Calculated properties

When Mo$_3$SSe$_5$ (Cm) (+0.75% biaxial strain in the (001) plane) is calculated with r2SCAN+D3(BJ), the lattice constant a is 13.12 Å, the lattice constant b is 3.307 Å, the lattice constant c is 9.971 Å, the density is 6.499 g/cm³, the mean distance to the nearest neighbour is 2.483 Å and the shortest distance from Mo to its first shell of neighbours is 2.394 Å.